## (1 1 0) Cu4Pd4Mn surface in I4/mmm, film 11.1 angstroms in thickness
HISS results
density of states within about 0.2 eV of the Fermi level: 0.224 states/eV per atom
spin polarisation near the Fermi level: -10.64 %
largest spin moment on one atom: 4.357 μB

## PtCu5Zn6 in Immm, (001) surface, 17.2 Å film
HSE06 results
density of states within about 0.2 eV of the Fermi level: 0.273 states/eV per atom

## Pt2Cu, (0001) film, about 13 Å thick, with Ni for the outermost Pt
HSE06 results
density of states within about 0.2 eV of the Fermi level: 0.402 states/eV per atom
spin polarisation near the Fermi level: -19.76 %
largest spin moment on one atom: 1.079 μB

## (1 0 0) Sn3IrLa surface in I4mm, film 7.1 angstroms in thickness
HSE12s results
density of states within about 0.2 eV of the Fermi level: 0.417 states/eV per atom

## (0 1 0) NiLa5Te2 surface in Pbam, film 18.8 angstroms in thickness
LDA results
density of states within about 0.2 eV of the Fermi level: 1.253 states/eV per atom

## NbF4 in I4/mmm, sheet, 2 layers
HSE06+D3(BJ) results
density of states within about 0.2 eV of the Fermi level: 0.266 states/eV per atom

## HfCo2Ga5 in I4/mmm, (100) surface, 7.8 Å film
r2SCAN results
density of states within about 0.2 eV of the Fermi level: 0.427 states/eV per atom
spin polarisation near the Fermi level: -7.43 %
largest spin moment on one atom: 1.569 μB

## NiPd4Fe4 in I4/mmm
HSE06 results
density of states within about 0.2 eV of the Fermi level: 0.276 states/eV per atom
spin polarisation near the Fermi level: -22.07 %
largest spin moment on one atom: 3.373 μB

## (11-20) AlCu2Ni surface in R3m, film 3.9 angstroms in thickness
LDA results
density of states within about 0.2 eV of the Fermi level: 0.789 states/eV per atom

## (1 1 0) Mo3W2 surface in I4/mmm, film 6.7 angstroms in thickness
PBEsol results
density of states within about 0.2 eV of the Fermi level: 0.959 states/eV per atom

## Cu3Si in P63/mmc, (0001) surface, 6.1 Å film
r2SCAN results
remark: doubtful
density of states within about 0.2 eV of the Fermi level: 0.336 states/eV per atom

## (1 1 0) CuAu2Sc3 surface in P4/mmm, film 4.7 angstroms in thickness
HSE06 results
density of states within about 0.2 eV of the Fermi level: 0.593 states/eV per atom

## (1 0 0) SnTa2 surface in I4/mmm, film 8.8 angstroms in thickness
PBEsol results
density of states within about 0.2 eV of the Fermi level: 0.684 states/eV per atom

## (0 1 0) Au4TiMg surface in Cmmm, film 12.9 angstroms in thickness
MS-PBEl results
density of states within about 0.2 eV of the Fermi level: 0.675 states/eV per atom

## (11-20) Ti2MgC surface in R3m, film 6.1 angstroms in thickness
PBEsol results
density of states within about 0.2 eV of the Fermi level: 0.866 states/eV per atom

## (11-20) Ti2CAs surface in R-3m, film 7.9 angstroms in thickness
HSE06 results
density of states within about 0.2 eV of the Fermi level: 0.269 states/eV per atom

## Cd5S4Se in R-3m
PBEsol results
density of states within about 0.2 eV of the Fermi level: 0.106 states/eV per atom
shear modulus (Hill average): 36.17 GPa
Young's modulus (Hill average): 94.51 GPa
elastic constant C11: 127.1 GPa
elastic constant C12: 57.29 GPa
elastic constant C13: 59.63 GPa

## (0 0 1) Ga4Ag2Sc3 surface in C2/m, film 7.3 angstroms in thickness
HSE06 results
density of states within about 0.2 eV of the Fermi level: 0.543 states/eV per atom

## Pt3Ni4 in Immm
OFR2 results
density of states within about 0.2 eV of the Fermi level: 1.257 states/eV per atom
spin polarisation near the Fermi level: -63.45 %
largest spin moment on one atom: 0.776 μB

## (0 0 1) SnNi2As surface in Pmmn, film 6.5 angstroms in thickness
HSE06 results
remark: doubtful
density of states within about 0.2 eV of the Fermi level: 0.341 states/eV per atom

## (0 1 0) NiPdCo3 surface in Cmcm, film 11.2 angstroms in thickness
MS-B86bl results
density of states within about 0.2 eV of the Fermi level: 0.786 states/eV per atom
spin polarisation near the Fermi level: -59.45 %
largest spin moment on one atom: 1.918 μB

## (1 1 0) Mo3VNb surface in Cmcm, film 8.5 angstroms in thickness
r2SCAN+rVV10 results
density of states within about 0.2 eV of the Fermi level: 0.728 states/eV per atom

## Ta5Mn4Fe in P4/mmm, (110) surface, 6.4 Å film
HISS results
remark: doubtful: the cells may be in different spin or electronic states, so their differences needn't come from the stated change
density of states within about 0.2 eV of the Fermi level: 0.441 states/eV per atom
spin polarisation near the Fermi level: -22.63 %

## (0 0 1) Mo6Ta5Zr surface in Immm, film 20.4 angstroms in thickness
PBEsol results
density of states within about 0.2 eV of the Fermi level: 0.845 states/eV per atom

## Cu3AgPd2, (101) film, approximately 8 Å thick, {310} in cubic notation, with gold replacing the outermost copper
HISS results
density of states within about 0.2 eV of the Fermi level: 0.180 states/eV per atom

## (1 1 0) Al3Cr2 surface in P4_132, film 9.1 angstroms in thickness
r2SCAN+rVV10 results
density of states within about 0.2 eV of the Fermi level: 0.770 states/eV per atom

## Pt8Ni in I4/mmm
GAM results
density of states within about 0.2 eV of the Fermi level: 1.524 states/eV per atom
spin polarisation near the Fermi level: -40.99 %
largest spin moment on one atom: 0.942 μB

## PtRh2 in I4/mmm
r2SCAN+SOC results
density of states within about 0.2 eV of the Fermi level: 1.469 states/eV per atom
mean Fermi velocity: 4.190 10⁵ m/s

## BiSn2Zn in R3m
HSE06 results
density of states within about 0.2 eV of the Fermi level: 0.357 states/eV per atom
mean Fermi velocity: 9.955 10⁵ m/s

## (0 0 1) Al5V4 surface in I4/mmm, film 7.1 angstroms in thickness
rev-vdW-DF2 results
density of states within about 0.2 eV of the Fermi level: 0.810 states/eV per atom

## (10-10) CoIr surface in P-3m1, film 9.2 angstroms in thickness
PBEsol results
density of states within about 0.2 eV of the Fermi level: 1.360 states/eV per atom
spin polarisation near the Fermi level: -20.33 %
largest spin moment on one atom: 1.843 μB

## (11-20) Sc2SbSe surface in P-6m2, film 9.8 angstroms in thickness
r2SCAN+SOC results
density of states within about 0.2 eV of the Fermi level: 0.477 states/eV per atom